Computed values

We ran r2SCAN+rVV10 on LaIrIn₂Te (P4/mmm) and found that its calculated band gap with SOC is 0.00 eV.
We ran r2SCAN+rVV10 on Y₃AsTe₂ (Immm) and found that its calculated band gap with SOC is 0.00 eV.
We ran r2SCAN+U+rVV10 on Cs₂TlMnCl₆ (Fm3̄m) and found that its calculated band gap with SOC is 0.00 eV.
When La2PdAu3Ge4 (P-4m2) is calculated with r²SCAN, the calculated band gap with SOC is 0.00 eV.
When HfZrMnIr (F4̄3m) is calculated with r²SCAN, the calculated band gap with SOC is 0.00 eV.
When BaTe₃ (barium tritelluride) (Pmma) is calculated with HSE06, the calculated band gap with SOC is 0.00 eV.
We ran r²SCAN on Ca5Rh2Au2 (Cmce) and found that its calculated band gap with SOC is 0.00 eV.
When NiRuPt₂ (Pmmm) is calculated with r²SCAN, the calculated band gap with SOC is 0.00 eV.